Simulation summary

According to HSE, AgCu2I4 (P-42m) (remark: doubtful: it includes the strain energy of another functional's geometry) has an E_form of -0.36 eV/atom.
According to HSE, orthorhombic LiGe2P3 (#44) has an E_form of -0.21 eV/atom.
At the GGA-PBEsol level, Co5Si (P-62m) shows an E_form of -0.22 eV/atom.
According to GGA-PBEsol, cubic CaFe7O12 (#204) (remark: not the ground state) has an E_form of -1.47 eV/atom.
According to GGA-PBEsol, ScHfZrTi5 (Amm2) has an E_form of 0.03 eV/atom.
According to MS-B86bl, tetragonal Ti5Ir (#123) (remark: doubtful: it includes the strain energy of another functional's geometry) has an E_form of -0.32 eV/atom.
At the GAM level, SrVF6 (R-3m) shows an E_form of -3.21 eV/atom.
At the LDA level, trigonal TaNb6WC4 (#156) (remark: doubtful: it includes the strain energy of another functional's geometry) shows an E_form of -0.49 eV/atom.